formula	space group	case	theory	remark	result
HfGeO₄	Cmmm, no. 65	+1.5% [010] uniaxial strain, lateral dimensions fixed	HSE06@PBE	-	calculated band gap 3.20 eV
ordered WS₁.₅Se₀.₅	P3m1, no. 156	-	r²SCAN+rVV10	doubtful: it includes the strain energy of another functional's geometry	formation energy -0.87 eV/atom
MgPbBi2	P4/mmm	+2.4% biaxial strain in the (001) plane, other dimensions held	DFT-PBEsol	-	density of states within about 0.2 eV of the Fermi level 0.510 states/eV per atom; mean Fermi velocity 8.766 10⁵ m/s; mean in-plane stress, positive in tension 2.154 GPa
A-La₂O₃	-	+1% uniaxial deformation along [11̄00]	PET-MAD-S 1.6 (machine-learned potential)	-	energy relative to the unstrained cell 0.254 meV/atom; uniaxial stress, positive in tension 0.523 GPa